Simulation summary

According to N12-SX, the Pb4SSe4Sn (100) surface in I4/m (19.1 Å film) has a calculated band gap of 1.32 eV.